Simulation summary

## Ti4NiAg (P4/mmm), -1% biaxial strain in the (110) plane
OFR2 results
density of states within about 0.2 eV of the Fermi energy: 0.673 states/eV per atom

## Lu2SSe2 (Immm)
AM05 results
hole effective mass (harmonic mean over directions): 0.330 mₑ

## PtTa2S4Se2 (C2/m), at 3 GPa
r²SCAN+D3(BJ) results
cell volume per atom: 19.0 Å3/atom

## Sc2Co4SnGe (P4/nmm)
PBEsol results
cell volume per atom: 13.5 Å3/atom